{"formula": "Sr4MgZnAl2In4", "sg": "P1, No. 1", "xc": "HISS", "DOS near EF (about ±0.4 eV) [states/eV per atom]": 0.319}
{"formula": "TaNbCN", "sg": "Imm2, No. 44", "xc": "r2SCAN", "DOS near EF (about ±0.2 eV) [states/eV per atom]": 0.578, "Fermi velocity averaged over the Fermi surface [10⁵ m/s]": 3.150, "orientationally averaged unscreened plasma frequency [eV]": 4.211, "orientation-averaged ρλ product [10⁻¹⁶ Ω m²]": 10.32}
{"formula": "Ba2SnI6", "sg": "C2/m", "case": "on the lattice of Sr2SnI6", "xc": "optB86b-vdW", "computed bandgap [eV]": 2.2}
{"formula": "MnNi7", "sg": "Fm-3m, No. 225", "case": "-1.5% equibiaxial strain in (001)", "xc": "TM", "magnetic moment [μB per atom]": 1.0}